[r²SCAN] Ca2In2O5 (space group Pnma) (remark: without LO-TO splitting): highest Γ-point phonon frequency = 644 cm⁻¹
[r²SCAN] Th2N2Te (space group I4/mmm): 1D u_rms(Th) at 0 K = 0.027 Å, 1D u_rms(N) at 0 K = 0.054 Å, 1D u_rms(Te) at 0 K = 0.042 Å
[r2SCAN+U] SrMn(SO4)2 (space group R-3): mass-specific isochoric heat capacity at 298 K = 0.595 J/g·K
[r2SCAN with spin–orbit coupling] Ba3SrMg4F16 (space group Cm), electrons: Seebeck coefficient (1e+18 cm⁻³ doping, 900 K) = -560 μV K⁻¹, Seebeck coefficient (1e+19 cm⁻³ doping, 900 K) = -363 μV K⁻¹, Seebeck coefficient (1e+20 cm⁻³ doping, 900 K) = -177 μV K⁻¹
[r²SCAN] GdMoO4Cl (space group C2/m): frequency of the highest phonon mode = 993 cm⁻¹, highest LO phonon frequency at Γ = 990 cm⁻¹, centroid of the phonon DOS = 327 cm⁻¹, Debye temp. (from avg. phonon frequency) = 627 K, maximum phonon gap width Δω_max = 342 cm⁻¹, zero-point energy (ZPE) = 60.8 meV atom⁻¹
[r²SCAN] Zr5Ge4 (space group P4_12_12): mean Zr on-site force constant = 170 N/m, mean Ge on-site force constant = 151 N/m
[HSE06 with spin–orbit coupling] ZnTi(SO4)3 (space group R3c), holes (remark: The holes are so heavy that they may hop rather than move in bands, which the calculation assumes): Seebeck coefficient (1e+18 cm⁻³ doping, 900 K) = 873 μV K⁻¹, Seebeck coefficient (1e+19 cm⁻³ doping, 900 K) = 675 μV K⁻¹, Seebeck coefficient (1e+20 cm⁻³ doping, 900 K) = 476 μV K⁻¹, Seebeck coefficient (1e+21 cm⁻³ doping, 900 K) = 276 μV K⁻¹
[HSE06 with spin–orbit coupling] CsLiMoO4 (space group F-43m), holes: Seebeck coefficient (1e+18 cm⁻³ doping, 600 K) = 859 μV K⁻¹, Seebeck coefficient (1e+19 cm⁻³ doping, 600 K) = 661 μV K⁻¹, Seebeck coefficient (1e+20 cm⁻³ doping, 600 K) = 462 μV K⁻¹, Seebeck coefficient (1e+21 cm⁻³ doping, 600 K) = 263 μV K⁻¹
[r²SCAN] CuInW2O8 (space group C2/c), at 300 K: median group speed of heat-carrying modes in the direction of best heat conduction = 1.9 km s⁻¹, median phonon scattering time for heat-carrying modes in the direction of best heat conduction = 7.6 ps
[HSE06 with spin–orbit coupling] HfZrO4 (space group P2_1/c), holes: Seebeck coefficient (1e+18 cm⁻³ doping, 900 K) = 719 μV K⁻¹, Seebeck coefficient (1e+19 cm⁻³ doping, 900 K) = 521 μV K⁻¹, Seebeck coefficient (1e+20 cm⁻³ doping, 900 K) = 324 μV K⁻¹, Seebeck coefficient (1e+21 cm⁻³ doping, 900 K) = 147 μV K⁻¹
[r2SCAN+U] MgMnInO4 (space group P4_122), calculated at 300 K: median heat-carrier MFP = 170 nm, thermal-conductivity-weighted median phonon group velocity = 3.5 km s⁻¹, median relaxation time τ of the heat carriers = 36 ps
[r²SCAN] LaPtGe (space group I4_1md): La-projected mean phonon frequency = 90 cm⁻¹, Pt-projected mean phonon frequency = 87 cm⁻¹, Ge-projected mean phonon frequency = 161 cm⁻¹
[r²SCAN] CdGa4As4Se (space group R3m): phonon free energy at 50 K = 30 meV atom⁻¹, phonon free energy at 100 K = 26 meV atom⁻¹, phonon free energy at 200 K = 6 meV atom⁻¹, phonon free energy at 298 K = -25 meV atom⁻¹, phonon free energy at 600 K = -163 meV atom⁻¹, phonon free energy at 1000 K = -405 meV atom⁻¹
[r2SCAN with spin–orbit coupling] ZnTa2N4 (space group Fd-3m), holes (remark: The undoped crystal's own electrons and holes change the coefficient by 10 μV/K or more up to 10¹⁸ per cm³ at 600 K and up to 10¹⁹ at 900 K, and the second set's often at heavier doping and lower temperature too. Those values, of which some even have their sign reversed, hang on the gap, and on giving electrons and holes the same relaxation time. r2SCAN usually makes a gap too narrow. HSE06 gives these bands a gap of 1.10 eV): (PF/τ)_max (300 K, abs(S) ≥ 100 μV/K) = 9.1 ×10¹⁰ W/(m K² s)
[r2SCAN with spin–orbit coupling] Li2BaMg(PO4)2 (space group P-3), electrons: Seebeck coefficient (1e+18 cm⁻³ doping, 300 K) = -404 μV K⁻¹, Seebeck coefficient (1e+19 cm⁻³ doping, 300 K) = -215 μV K⁻¹, Seebeck coefficient (1e+20 cm⁻³ doping, 300 K) = -91 μV K⁻¹, Seebeck coefficient (1e+21 cm⁻³ doping, 300 K) = -65 μV K⁻¹
[r²SCAN] Ba3CaSn2 (space group Ibam): r.m.s. amplitude of vibration of barium parallel to the a axis at 298 K = 0.161 Å, rms vibrational amplitude of Ba in the b direction at 298 K = 0.135 Å, root mean square atomic displacement (Ba, ∥ c, 298 K) = 0.152 Å, r.m.s. amplitude of vibration of calcium parallel to the a axis at 298 K = 0.128 Å, rms vibrational amplitude of Ca in the b direction at 298 K = 0.127 Å, root mean square atomic displacement (Ca, ∥ c, 298 K) = 0.118 Å